Calculated properties

S3SnSr in No. 186 by r²SCAN => formation energy -1.1 eV per atom